TiNbPd₄ (space group Cmmm, No. 65)
functional: r²SCAN+SOC
remark: doubtful: it includes the strain energy of another functional's geometry
energy of mixing from NbPd2 and TiPd2 in the I4/mmm structure: -15.38 meV/atom